First-principles data

| formula | method | r(N···H) of the scissile bond in the transition structure [Å] | length of the forming Cl-H bond in the transition state [Å] | TS imaginary mode frequency with a frozen slab (absolute value) [cm-1] | net adsorbate charge at the transition state from Bader analysis [e] | ΔZPE‡ (forward) [eV] |
|---|---|---|---|---|---|---|
| the reaction Mo(NH2)Cl4* → Mo(HCl)(NH)Cl3* on Mo/N-terminated β-Mo2N(001) | rev-vdW-DF2 | 1.62 | 1.41 | 360 | -1.31 | -0.21 |